DFT results

compound & symmetry & method & modulus of rigidity (G) [GPa] & elastic modulus (E) [GPa] & negative ratio of transverse to axial strain & ρ_calc [g/cc] & modulus of hydrostatic compression [GPa] & universal anisotropy index (5G_V/G_R + K_V/K_R − 6) \\
\hline
hexagonal Mg4RhIrSn2 & P-6m2, hexagonal & r2SCAN & 46.3 & 120 & 0.29 & 6.82 & 92.1 & 0.33 \\
Y2RuIrGa & Imm2 & r2SCAN & 37.8 & 103 & 0.36 & 8.98 & 124 & 0.99 \\